Simulation summary

According to r2SCAN, In1 Ir1 La1 O6 in P-31c has an energy above hull of 42 meV/atom, a cohesive energy of 5.26 eV/atom, a density of 7.01 g/cm³ and a formation energy with spin-orbit coupling of -1.878 eV/atom.